First-principles data

Q: What does HSE06 hybrid DFT give for Mg3Zn2O5 in C2/m, monoclinic?
A: The calculated largest gap near EF is 4.631 eV and the calculated gap between the highest occupied and lowest unoccupied levels is 4.631 eV.

Task: estimate the PBEsol+D3(BJ) result for a neutral Ga-site vacancy in In3GaSe3S in P3m1, trigonal (32-atom cell, from the pure elements) (remark: doubtful: it includes the strain energy of another functional's geometry).
Answer: energy of formation 2.25 eV